## PdPtAl4 in P4/mmm
r2SCAN+rVV10 results
volume: 17.0 Å³/atom

## BaAu2Te2 in I4/mmm
HSE06 results
volume: 28.6 Å³/atom

## TaW3 in P2/m
rMS-RPBEl results
volume: 16.2 Å³/atom

## tetragonal Li$_{2}$Mg$_{2}$SbBi in P4mm, #99
PET-OMat-S (machine-learned potential) results
volume: 25.1 Å³/atom

## tetragonal CsNaZnS$_{2}$ (cesium sodium zinc sulfide) in I$\bar{4}$m2, #119
r2SCAN results
volume: 25.7 Å³/atom

## trigonal ScAlN$_{2}$ (scandium aluminum nitride) in P3m1, #156, -2.4% biaxial strain in the (0001) plane
PET-OMAD-S (machine-learned potential) results
volume: 12.0 Å³/atom

## InGaAl2Sb4 in P-4m2
r2SCAN+D4 results
volume: 30.4 Å³/atom

## V3Zn6AlGa2 in C2/m
HSE06 results
volume: 13.9 Å³/atom

## trigonal In$_{4}$Al$_{2}$N$_{5}$Sb in P3m1, #156
r2SCAN+SOC results
volume: 16.4 Å³/atom

## tetragonal LaPtSn$_{2}$Si (lanthanum platinum tin silicide) in I4mm, #107
r2SCAN results
volume: 23.0 Å³/atom

## tetragonal In-Pb compound InPb in P4/mmm, #123
PBEsol results
volume: 27.9 Å³/atom

## BiAlS3 in P21/m
PBEsol results
volume: 23.0 Å³/atom